{"compound": "BaAg2Nb2O7 (barium silver niobium oxide)", "space_group": "#44", "method": "r²SCAN", "nearest-neighbour bond length d(Nb–O) [Å]": 1.89, "nearest-neighbour bond length d(Ag–O) [Å]": 2.23, "nearest-neighbour bond length d(Ba–O) [Å]": 2.77}
{"compound": "In3Cr2Cl7 (indium chromium chloride)", "space_group": "#12", "method": "r2SCAN+U+rVV10", "nearest-neighbour bond length d(Cr–Cl) [Å]": 2.39, "nearest-neighbour bond length d(In–Cl) [Å]": 2.98}
{"compound": "Nd6N3S4Br", "space_group": "#62", "method": "r²SCAN", "nearest-neighbour bond length d(Nd–N) [Å]": 2.20, "nearest-neighbour bond length d(Nd–S) [Å]": 2.79, "nearest-neighbour bond length d(Nd–Br) [Å]": 3.12}
{"compound": "CaRh4Sn6", "space_group": "I-42m", "method": "r²SCAN", "nearest-neighbour bond length d(Rh–Sn) [Å]": 2.58, "nearest-neighbour bond length d(Ca–Rh) [Å]": 3.23}
{"compound": "Cs3Rb2PuF9 (cesium rubidium plutonium fluoride)", "space_group": "#164", "method": "r2SCAN+U", "nearest-neighbour bond length d(Pu–F) [Å]": 2.16, "nearest-neighbour bond length d(Rb–F) [Å]": 2.67, "nearest-neighbour bond length d(Cs–F) [Å]": 2.86}
{"compound": "Cs4LiCa3Br12 (cesium lithium calcium bromide)", "space_group": "#229", "method": "r2SCAN+rVV10", "nearest-neighbour bond length d(Li–Br) [Å]": 2.73, "nearest-neighbour bond length d(Ca–Br) [Å]": 2.79, "nearest-neighbour bond length d(Cs–Br) [Å]": 3.95}
{"compound": "CaPdAs2", "space_group": "Cmcm", "method": "r²SCAN", "nearest-neighbour bond length d(Pd–As) [Å]": 2.46, "nearest-neighbour bond length d(Ca–As) [Å]": 3.14}
{"compound": "sodalite-type zinc monoxide", "method": "r²SCAN", "nearest-neighbour bond length d(Zn–O) [Å]": 1.97}